Computed values

Compound & System & Method & Number of unpaired electrons per defect of charge +1 & Number of unpaired electrons per defect of charge 0 \\
\hline
zinc-blende cadmium telluride & cadmium-site iron & r2SCAN+rVV10 with HSE06 band edges & 5 & 4 \\